{"formula": "(NH4)2HAsO4", "sg": "P21/c", "xc": "r²SCAN+rVV10 shifted to the HSE06 gap", "direct absorption onset at α = 1 μm⁻¹ [eV]": 6.70, "calculated blueshift of the absorption onset from the bandgap [eV]": 0.60, "direct absorption onset at α = 10 μm⁻¹ [eV]": 7.18, "absorption coefficient at 589 nm from direct transitions [per μm]": 0.00, "η_max of an ideal 0.5 μm thick solar cell (direct transitions only) [%]": 0.0}
{"formula": "Y6GeC2Se3", "sg": "C2/m, #12", "xc": "r²SCAN", "worst-axis resistivity scaling figure of merit ρ0 × λ [×10⁻¹⁶ Ω m²]": 146}
{"formula": "Ba2IrAuC", "sg": "P4/mmm, #123", "xc": "r²SCAN", "CIELAB lightness L*": 72, "CIE a*": -3, "CIE b*": 13, "metric chroma C*ab": 14}
{"formula": "Rb4Ce3PuSe8", "sg": "R-3m", "xc": "r²SCAN+rVV10", "5f orbital population per Pu atom (occupied states)": 5.3, "VBM-referenced center of mass of the occupied Pu 5f partial DOS [eV]": -1.12, "4p orbital population per Se atom (occupied states)": 4.8, "VBM-referenced center of mass of the occupied Se 4p partial DOS [eV]": -2.65}
{"formula": "Zr2Co3Ru", "sg": "R-3m, #166", "xc": "r²SCAN", "Co–Co nearest-neighbor distance [Å]": 2.46, "NN Co–Ru separation [Å]": 2.53, "NN Zr–Ru separation [Å]": 2.89}
{"formula": "Y3Pt2Au", "sg": "Cmmm", "xc": "r²SCAN", "reflectance at a wavelength of 450 nm [%]": 31, "reflectance at a wavelength of 550 nm [%]": 42, "reflectance at a wavelength of 633 nm [%]": 43, "reflectance at a wavelength of 650 nm [%]": 44}
{"formula": "MgV2Cl6", "sg": "C2/m, #12", "xc": "r²SCAN+U+rVV10", "magnetic moment [μB/atom]": 0.00}
{"formula": "MgTa5C6", "sg": "C2/m", "xc": "r²SCAN", "elastic modulus c11 [GPa]": 591, "elastic modulus c12 [GPa]": 145, "elastic modulus c13 [GPa]": 164, "elastic modulus c22 [GPa]": 595, "elastic modulus c23 [GPa]": 168, "elastic modulus c33 [GPa]": 564}
{"formula": "TbHS", "sg": "P-6m2, #187", "xc": "r²SCAN", "ab-plane hole mass [m_0]": 0.19, "mh* (∥ c) [m_0]": 1.2}
{"formula": "Ge(BF4)2", "sg": "C2", "xc": "r²SCAN+rVV10", "elastic modulus c46 [GPa]": -0.4}
{"formula": "Ho2Ni2Sn", "sg": "P4/mbm, #127", "xc": "r²SCAN", "5p orbital population per Sn atom (occupied states)": 3.0, "centre of gravity of the occupied Sn 5p states with respect to the Fermi energy [eV]": -2.85}
{"formula": "Ag2P2O7", "sg": "C2/m", "xc": "r²SCAN shifted to the HSE06 gap", "n(589 nm) at 26° from the a axis": 1.84, "589 nm refractive index for polarization 44° off the c-axis": 3.46, "real part of the refractive index for E ∥ b at 589 nm": 4.99}